LDA run on A15 Nb3Sn [Pm-3n], Ge substituting for Nb, 1 in 24 finished: DOS near E_F (about ±0.4 eV) = 0.968 states/eV per atom
r²SCAN+rVV10 run on Cs3F6Y [P-1, triclinic], neutral v_F defect (site 3 of 3), 30-atom host supercell finished: total spin magnetic moment of the cell = 1 Bohr magnetons
HLE17 run on NbI5 (niobium pentaiodide) [P21/c, monoclinic], Zr_Nb defect, Zr doping level: 25% finished: theoretical widest DOS gap near the Fermi level E_F = 0.628 eV, theoretical energy gap between occupied and unoccupied states = 0.000 eV [expt.: undoped NbI5 (phase not stated): band gap 1.0 eV]
PBEsol run on Au2BaGeTe4 (010) [I222, orthorhombic], 15.9 Å thin film finished: surface formation energy = 0.21 J m⁻²
PBEsol run on BBrCl4La4 [C2/m, monoclinic] finished: bulk modulus = 20 GPa
LDA run on CaMn2Sb2 [P-3m1], (11-20) surface, 6.3 Å film (remark: not the ground state) finished: DOS near E_F (about ±0.2 eV) = 0.722 states/eV per atom, spin polarization near E_F = -7.87 %, largest single-site spin moment (m_max) = 3.110 Bohr magnetons
HSE06 run on Ba2O6SbTb (110) [Fm-3m, cubic], 6.0 Å thin film finished: ionization energy = 5.78 eV
TASK run on Ni2PtRh [I-4m2, tetragonal] finished: magnetic moment per atom = 0.78 μB per atom
r2SCAN run on AlCa2CuZn2 [Cmcm, orthorhombic] finished: mean atomic volume = 19.2 Å³ per atom
PBEsol run on AlNi4 (001) [I4/m, tetragonal], 3.5 Å thin film finished: E_vac − E_F = 4.89 eV
PBEsol run on ordered Si0.5Sn0.5 (10-10) [P-3m1, trigonal], 14.7 Å thick hydrogen-passivated film finished: ionization energy = 4.39 eV
HSE06 run on PbCdSnTe3 [Imm2], (100) surface, 4.4 Å film (remark: doubtful: the k-points may have missed a band edge, or a crossing of bands) finished: theoretical E_g^dir = 1.871 eV
MACE-MPA-0 (machine-learned potential) run on Mn2Al [I4/mmm], Re substituting for Mn, 1 in 18 finished: substitutional energy = 0.09 eV
HSE06 run on MgZn7S7Te [P1], Sb substituting for Zn (site 3 of 7), 1 in 14 (remark: doubtful: it includes the strain energy of another functional's geometry) finished: substitutional energy = 3.57 eV
r2SCAN run on Rh3Al [P4/mbm], neutral Rh vacancy (13-fold site), 32-atom cell, Al-rich finished: defect formation energy = 1.34 eV
PBEsol run on CaO4Ru [I41/amd, tetragonal], La_Ca defect, substitution level 1/6 (remark: doubtful) finished: total spin magnetic moment of the cell = 0.010 Bohr magnetons, largest single-site spin moment (m_max) = 0.788 Bohr magnetons